Calculations on CdGe₂O₅ (No. 15) with HSE06 yield a density ρ of 6.150 g/cm3, a nearest-neighbor distance averaged over all atoms of 1.829 angstrom, a unit cell dimension a of 6.619 angstrom, a cell parameter along the b axis of 8.670 angstrom, a lattice parameter c of 6.979 angstrom and a conventional unit cell angle β of 114.4 degrees.